a free-standing (110) film of 6 cation layers cut from tetragonal (P42/nmc) ZrO2 (indexed on a 3.6 × 3.6 × 5.2 Å cell, with 1 × (O replaced by 2 Cl) on each face per 26 Å² cell) was studied in HSE06 on r2SCAN+rVV10 geometries (remark: this method missed its lab check; it may have no barrier to the lower form; only metastable; the k-mesh can miss a band edge), where its bulk-referenced ionization potential on the side with the higher vacuum level equals 9.76 eV and its ionization energy from the bulk VBM at the surface with the lower vacuum level equals 9.74 eV. Within LAK on r2SCAN geometries, an O atom (bonded to 1 In, 1 Ga and 2 Zn; 2.68 Å from the defect) at interstitial H (charge -1; as H on metal; nearest metals Ga at 1.7 Å, Zn at 1.7 Å, Zn at 2.8 Å, Ga at 3.1 Å and Zn at 3.2 Å) in amorphous InGaZnO$_{4}$ (remark: such values missed their lab check; a learned potential made the glass; usually not the lowest form at this charge) is found to have a C_Q(¹⁷O) of -1.86 MHz. A vacancy on the oxygen sublattice (V$_{\mathrm{O}}$) in zircon-type HfSiO$_{4}$ (charge +2, atom: Hf with 7 O at 1.99 to 2.27 Å, 2.3 Å from the defect) was studied in r2SCAN ΔSCF (remark: such values missed their lab check, which had only other elements; the frozen core may make Hf's shifts 10 to 20% too large), where its Hf 4f core-level shift (CLS) referenced to the ideal bulk crystal equals 0.84 eV, its initial-state term of ΔE$_{B}$(Hf 4f) (defective minus perfect crystal) equals 0.84 eV and its final-state contribution to the Hf 4f core-level shift relative to the perfect crystal equals 0.00 eV. benzotriazole adsorbed on bare monoclinic WO3(001) (not dissociated, surface concentration 0.92E14 cm-2) was studied in r2SCAN+rVV10, where its E$_{ads}$ (negative for stable adsorption) equals -1.52 eV. An O atom (bonded to 3 Ga; 3.05 Å from the defect) at an O vacancy (charge +2; the missing O was bonded to 3 Ga; nearest metals Ga at 1.9 Å, Ga at 2.1 Å, Ga at 2.3 Å, Ga at 3.0 Å and Ga at 3.1 Å) in amorphous Ga$_{2}$O$_{3}$ was studied in HSE06 on r2SCAN geometries (remark: such values missed their lab check; a learned potential made the glass; includes a lasting rearrangement of the glass), where its C_Q(¹⁷O) equals 6.38 MHz. One impact of a neutral 50 eV Ar atom on chlorine-terminated silicon (100) in the 2×1 reconstruction (one Cl at each end of every dimer) (incident along the normal, aimed at a point 0.1 Å from the highest atom, which is Cl, on a line that passes 0.10 Å from Cl 1.9 Å above the top and 0.67 Å from Si at the top, slab at 0 K) was studied in r2SCAN molecular dynamics (remark: one trajectory, not a mean), where its kinetic energy of all atoms neither sputtered nor reflected at the end of the run (530 fs) equals 9.41 eV, its end-of-run PE gain (after 530 fs) equals 19.29 eV and its E$_{diss}$ (damping into the surrounding solid, end of the 530 fs run) equals 20.55 eV. the CH$_{2}$CH$_{2}$CH$_{2}$CHCHCH ring adsorbed on Rh(111) was studied in optB88-vdW//rev-vdW-DF2 (remark: the same calculation in rev-vdW-DF2 missed its lab check), where its formation energy referenced to gas-phase CH$_{4}$ and H$_{2}$ equals 3.89 eV. The reaction O-H* + HfCp(NMe2)3 → O-Hf(C5H5)(NMe2)2* + HNMe2 (HfCp(NMe2)3 = (cyclopentadienyl)tris(dimethylamido)hafnium) at a full inhibitor layer of pyrrole (bound by pyrrole + OH* → C4H4N* + H2O; 3.3 per nm²) on OH-terminated amorphous HfO$_{2}$ (6.7 OH nm⁻²) (surface cell area 1.19 nm², p = 10 Pa) was studied in transition-state theory on optB88-vdW//r2SCAN+rVV10 (remark: not checked against measurements; one patch of a glass that a learned potential made; with estimated vibrations), where its log10(k/s⁻¹) from the adsorbed state at 250 °C equals -6.8. gaseous ReMe3 (name: trimethylrhenium) was studied in ωB97M-V//ωB97X-D3(BJ) (remark: not checked against measurements), where its adiabatic IE equals 6.54 eV, its vertical electron affinity EA_v equals 0.19 eV, its adiabatic electron affinity EA_ad equals 0.60 eV and its anion vertical electron detachment energy (VEDE) equals 1.14 eV. Within RPBE//PBE0-D3(BJ), the gas-phase reaction Sc(MeCp)3 → Sc(cyclo[C(CH2)CHCHCHCH])(MeCp) + cyclo[C(CH3)CHCH2CHCH] (remark: not checked against measurements) is found to have a reaction enthalpy at 298 K of 111.1 kJ mol⁻¹. a free pair of neutral krypton and osmium atoms (lowest electronic state identified) was studied in scalar-relativistic r2SCAN, where its HOMO level at 1.4 Å separation equals -4.83 eV, its HOMO level at 1.5 Å separation equals -4.31 eV, its HOMO level at 1.6 Å separation equals -3.92 eV, its HOMO level at 1.8 Å separation equals -4.09 eV, its HOMO level at 2 Å separation equals -4.11 eV and its HOMO level at 2.2 Å separation equals -4.56 eV. Within PBEsol Born charges, the cell's unreacted N-H bonds (10, held in place) around the step N-H* + Hf(NEtMe)4 → N-Hf(NEtMe)3* + HNEtMe on α-cristobalite SiO$_{2}$(101) at a coverage of 4.9 NH$_{2}$ nm⁻² (cell area 1.6 nm²) (remark: not checked against measurements; one of several forms of this termination; rough, from few k-points) is found to have a pre-reaction IR intensity summed over their stretching modes, with the field perpendicular to the surface of 49 km/mol. Within PBEsol on r2SCAN+rVV10 geometries, Er in place of Li at the 180° domain wall on (11-20) in R3c LiNbO3 (the Y wall, charge +2, defect at (0.25, 0.25, 0.25) of the non-polar parent's rhombohedral cell, one defect per 82 Å² of wall) (remark: not checked against measurements) is found to have a domain-wall motion barrier without the defect, for the same wall area of 0.172 eV. Within a collision-limit estimate on CCSD(T)//PBE0-D3(BJ), the gas-phase reaction ScCp2(NCO) → ScCp2 + NCO (remark: not checked against measurements) is found to have a log10 of an upper bound on the high-pressure rate constant in s⁻¹ at 200 °C of -36.6, a log10 of an upper bound on the high-pressure rate constant in s⁻¹ at 300 °C of -27.0 and a log10 of an upper bound on the high-pressure rate constant in s⁻¹ at 400 °C of -20.2. The reaction [C4H10O3P]H* + Hf(MeCp)2Me(OMe) → [C4H10O3P]Hf(MeCp)2(OMe)* + CH4 (Hf(MeCp)2Me(OMe) = methoxo(methyl)bis(methylcyclopentadienyl)hafnium) at a full inhibitor layer of butylphosphonic acid (bound by BuPO3H2 → PC4H10O3* + ½ H2; 5.4 per nm²) on bare tungsten(110) (1.48 nm² supercell) was studied in rev-vdW-DF2//r2SCAN+rVV10 (remark: not checked against measurements; from a constrained structure, not a true saddle), where its transition-state energy referenced to the reactants at infinite separation equals 4.91 eV and its activation barrier relative to the adsorbed state equals 5.46 eV. rutile TiO2 ((110) film strained 50% of the way to the lattice of SnO2, space group Ima2) was studied in r2SCAN+rVV10 (remark: not checked against measurements), where its average length of the bonds to titanium equals 1.957 Å, its shortest Ti bond length equals 1.807 Å, its ECoN(Ti) equals 5.5, its greatest distance of any Ti atom from its ideal site equals 0.21 Å and its greatest distance of any O atom from its ideal site equals 0.05 Å. Within r2SCAN+rVV10, the ligand transfer F* + TiCl4 → Cl* + TiFCl3, which hands Cl to a top Al atom (originally bonded to 4 F and 2 O) on amorphous AlOF (1.39 nm² surface cell) (remark: this method missed its lab check on barriers; a higher saddle may lie on the way; a lower path may exist; one site of one small amorphous model; the barrier may be largely the molecule's release from another site; the starting site has a lower form) is found to have an E$_{a}$ from the adsorbed state of 1.62 eV, an energy of the TS referenced to the separated reactants of 0.09 eV and a backward barrier from the adsorbed product state of 0.65 eV. the bimolecular gas-phase abstraction step SiH$_{3}$ + MoO$_{2}$Cl$_{2}$ → SiH$_{3}$Cl + MoO$_{2}$Cl was studied in PW6B95-D3(BJ)//ωB97X-D3(BJ) (remark: the same calculation in ωB97M-V missed its lab check on transition metals' reaction enthalpies), where its enthalpy of reaction at 298 K equals -44.9 kJ mol⁻¹. Within PBEsol ΔSCF on HSE06 geometries, a Si atom (bonded to 3 Si at 2.34 to 2.36 Å and 1 Ge at 2.39 Å; 8.7 Å into the Si0.75Ge0.25 from the interface) in a stack of Si$_{0.75}$Ge$_{0.25}$(110)/SiO$_{2}$ heterostructure with the Si$_{0.75}$Ge$_{0.25}$ epitaxially strained to Si (remark: atoms' shifts narrowly missed their lab check; one small model of the interface; the frozen core made Si's shifts 12% too large in test molecules) is found to have a core-level shift (CLS) of Si 2p from its mean binding energy at interior sites of the Si$_{0.75}$Ge$_{0.25}$ of 0.01 eV, a Si 2p BE shift due to initial-state effects, relative to the average BE inside the Si$_{0.75}$Ge$_{0.25}$ of 0.01 eV and a ΔBE(Si 2p) from final-state screening (vs. Si$_{0.75}$Ge$_{0.25}$ interior average) of 0.00 eV. an O vacancy in amorphous In-Ga-Zn oxide (In:Ga:Zn = 3:2:1) (mean over samples) was studied in HSE06 (relaxed in HSE06) (remark: a learned potential made the glass; not checked against measurements; the RPA puts such levels lower in energy), where its depth of the thermodynamic transition level ε(+2/0) below the CBM, using the most stable site for each charge equals -0.15 eV. Within scalar-relativistic CCSD(T), a free pair of neutral carbon and platinum atoms (lowest-lying state found, central collision (b = 0), energy in the centre-of-mass frame) (remark: not checked against measurements) is found to have a minimum approach distance at an energy of 300 eV of 0.651 Å, a minimum approach distance at an energy of 1000 eV of 0.4482 Å and a minimum approach distance at an energy of 3000 eV of 0.2987 Å. Within ωB97M-V//ωB97X-D3(BJ), the gas-phase dissociation Ru(Me-amd)2(CO)2⁻ → Ru(Me-amd)(CO)2⁻ + Me-amd (Me-amd: N,N'-dimethylacetamidinato) (remark: not checked against measurements) is found to have a D(0 K) of 1.78 eV. Within LAK, TaNi2TeSe (Pnma) (r2SCAN structure, axes b < a < c) (remark: without dispersion, so weakly bound layers or chains may lie too far apart) is found to have a G/A (ballistic) across (111) of 0.410 ×10¹⁵ S/m². Within B2GP-PLYP-D3(BJ)//ωB97X-D3(BJ), the gas-phase dissociative electron attachment e⁻ + OsOF2 → OsOF + F⁻ (remark: not checked against measurements) is found to have an E$_{th}$ (thermochemical, 0 K) of 1.42 eV. Within r2SCAN-D4//ωB97X-D3(BJ), gaseous Ta(CF3)F4 (name: tetrafluoro(trifluoromethyl)tantalum) (remark: not checked against measurements) is found to have a vertical ionization energy of 11.58 eV, an adiabatic IE of 9.63 eV, a vertical electron affinity EA_v of 0.56 eV, an adiabatic electron affinity EA_ad of 1.63 eV and an anion vertical electron detachment energy (VEDE) of 2.93 eV. A surface Al atom (bonded to 3 N, and to F of the adsorbate; 0.1 Å below the adsorbate-free surface's top heavy atom; one of 2 alike) beside reacted SiF4 (split into F3Si (on Al and N) and F (on Al)) on bare AlN(10-10) (coverage 1.08 per nm²) was studied in r2SCAN ΔSCF on r2SCAN+rVV10 geometries (remark: its lab check passed, but had no case like this; other products may be lower), where its ΔE$_{B}$(Al 2p3/2) relative to the substrate line equals 0.89 eV, its Al 2p3/2 core-level shift excluding final-state screening, relative to the same line of the substrate equals 0.55 eV and its final-state component of the Al 2p3/2 CLS (referenced to the substrate line) equals 0.34 eV. Within ωB97M-V//ωB97X-D3(BJ), the gas-phase dissociation Nb(NtBu)(NEt2) → Nb(NEt2) + NtBu (remark: not checked against measurements; a ground state's spin is unsure) is found to have a dissociation energy at 0 K of 5.06 eV. the WF$_{6}$ + HCl → WClF$_{5}$ + HF TS (protolysis, gas phase) (along the singlet reaction coordinate) was studied in ωB97X-D3(BJ), where its r_W–F (breaking bond) equals 2.08 Å, its Mayer bond order for the W-F bond being cleaved equals 0.59, its r_H–Cl (breaking bond) equals 1.47 Å, its Mayer bond order for the H-Cl bond being cleaved equals 0.60, its bond-forming W···Cl distance equals 2.63 Å and its Mayer bond order between the bond-forming W and Cl atoms equals 0.56. sulfur adatom on a clean copper (111) surface (surface concentration 1.14E14 cm-2) was studied in r2SCAN+rVV10, where its Q$_{Bader}$(adsorbate), net equals -0.63 e, its adsorption-induced work function change equals 0.20 eV and its absolute value of the Hirshfeld magnetic moment on the adsorbate equals 0.00 μB. Within DD-r2SCAN, Ag on Si's site in beta-Si3N4 (P63/m) (in its lowest form at each charge) (remark: the supercell may bias an open shell's anisotropy; not checked against measurements) is found to have a lowest principal value of the force dipole tensor at defect charge q = -2, Fermi level at the top of the valence band (positive when it dilates the crystal) of 16.1 eV, an intermediate principal double-force moment of the defect (elastic dipole, positive = expansive), charge -2, Fermi level at the top of the valence band of 28.6 eV and a largest principal value of the elastic dipole tensor in charge state -2 with the Fermi level at the VBM (positive for lattice expansion) of 28.9 eV. the gas-phase ligand-exchange reaction RhCl(CO)$_{2}$ + SiH$_{2}$Cl$_{2}$ → RhH(CO)$_{2}$ + SiHCl$_{3}$ was studied in CCSD(T)//ωB97X-D3(BJ) (remark: not checked against measurements), where its enthalpy of reaction at 298 K equals -7.9 kJ mol⁻¹. Within DFT-HSE06, N on O's site in a stack of amorphous HfO2 between TaN(001) electrodes (2.1 Å from the electrode's outer plane at interface 1, at a site bonded to 3 Hf + 1 Ta, 8.0×10¹³ per cm²) (remark: one site in one model; only its sign was checked against measurements) is found to have an electron barrier shift (positive for an increase in effective work function) of 0.15 eV.